With PBEsol on HSE06 geometries, we obtain for an Ir-for-Ga substitution (Ir<sub>Ga</sub>) in wurtzite gallium nitride (charge -1, spin 3/2, about C3v symmetry, nucleus: Ga with 4 N at 1.90 to 1.96 Å, 3.19 Å from the atom with the most spin, mean of 6 alike) (remark: the isotropic part lacks core polarization) a ⁶⁹Ga isotropic hyperfine coupling of 2.32 MHz and an axial hyperfine coupling constant b of ⁶⁹Ga (with A∥ = a + 2b) of 0.84 MHz.